Simulation summary

formula	space group	case	method	remark	result
geikielite (MgTiO3)	R-3	(0001) surface, 4.6 Å film	BLYP	-	CBM depth below vacuum 1.4 eV
calcium gallium phosphide CaGa₂P₂	P6₃/mmc	(112̄0) facet, t_film = 7.7 Å	HSEsol	-	CBM depth below vacuum 3.4 eV
Li-Ag compound LiAg₂	P3̄m1	-	GGA-PBE	-	formation energy -0.1 eV atom⁻¹
Ta-W-Mo compound Ta₂WMo₂	Cm	(010) facet, t_film = 6.8 Å	GGA-PBE	-	mean nearest-neighbour (NN) spacing 2.705 Å; extent of the slab's atomic coordinates along the surface normal 4.573 Å; minimum nearest-neighbour distance 2.675 Å
ordered K₀.₂₅Na₀.₇₅I	Pm3̄m	Te atom occupying an I lattice site (next to 6 Na), 1 out of 16	r²SCAN	-	length of lattice vector a 6.650 Å; average of the 6 shortest interatomic distances from the doping site 3.345 Å; lattice volume change on a per-atom basis 0.351 %
ordered Ti₀.₇₅Zr₀.₂₅O₂	Pmm2	-	GGA-PBE	-	calculated largest gap near EF 2.805 eV; calculated E_gap (HOMO-LUMO) 2.805 eV
dolomite-type BaB2TiO6	R-3	-	DFT-LDA	-	calculated band gap 2.3 eV
Zr₃CN₂	Immm	-	rev-vdW-DF2	doubtful: it includes the strain energy of another functional's geometry	formation energy -1.7 eV atom⁻¹
ordered PtGe₀.₅Si₀.₅	Pmma	-	GGA-PBEsol	-	V/N 15 Å³/atom
barium molybdenum sulfide BaMoS₄	I4₁/a	(001) facet, t_film = 16.2 Å	HSE06@PBE	-	valence band maximum below the vacuum level 6.3 eV
Ti-Mn-Co compound Ti₂MnCo	Fm3̄m	vanadium atom occupying a Ti lattice site, 1 out of 16	GGA-PBEsol	-	substitution energy 0.5 eV
ordered Al₀.₅In₀.₅N	P4̄m2	-	GGA-PBE	-	V/N 13 Å³/atom